- surface-fluorinated (-111)-oriented monoclinic HfO2 (fluorine areal density 18.3 nm⁻²), surface Hf atom (bonded to 3 O and 4 F, and to F of the adsorbate; 2.1 Å below the adsorbate-free surface's top heavy atom) beside intact adsorbed BF3, areal coverage of 0.76 per square nanometer: PBEsol ΔSCF on r2SCAN+rVV10 geometries (remark: its lab check passed, but had no case like this; the surface is metastable, as it has a lower form; its calibration, in a metal, may not carry over; a bond of the surface opens; less sure for a transition metal in a compound) EB(Hf 4f7/2) (adsorbate-free surface E_vac = 0, calibrated to one experimental line) 24.35 eV